When Ag2Pt3Cu3 (space group R-3m) is calculated with BEEF-vdW, the ΔHf is -0.02 eV per atom. When Ag2Al (space group P4/nmm) is calculated with HSE (remark: doubtful: it includes the strain energy of another functional's geometry), the ΔHf is 0.01 eV per atom. We ran DFT-LDA on ordered Ba0.875Sr0.125S (space group P-6m2) (remark: doubtful: it includes the strain energy of another functional's geometry) and found that its ΔHf is -2.34 eV per atom. When SnGe3PbC5 (space group R3m) is calculated with r²SCAN+rVV10, the ΔHf is 0.88 eV per atom. When MgHgS2 (space group Pna21) is calculated with HSE, the ΔHf is -0.91 eV per atom. When Sr3Al3Ge2NbO14 (space group P321) is calculated with SevenNet-0 (machine-learned potential), the ΔHf is -2.73 eV per atom. We ran HSE on W5Mo4 (space group I4/mmm) (remark: doubtful: it includes the strain energy of another functional's geometry) and found that its ΔHf is 0.00 eV per atom. We ran vdW-DF2 on ordered TiSi0.5Ge1.5 (space group C2) (remark: doubtful: it includes the strain energy of another functional's geometry) and found that its ΔHf is -0.04 eV per atom.